compound & symmetry & case & method & remark & electron affinity (EA) [eV] \\
\hline
monoclinic In$_{6}$Se$_{5}$S & Cm & nanosheet, number of layers: 1 & PBE+D3(BJ) & doubtful & 4.4 \\